{"compound": "AlAs (aluminum arsenide)", "system": "ruthenium incorporated on the aluminum sublattice, in the q = +1 charge state", "method": "PBEsol", "nearest-neighbor Ru–As distance (4 As atoms) [Å]": 2.37, "Ru–As bond-stretching stiffness for each of the 4 As atoms closest to Ru [eV/Å²]": 9.2}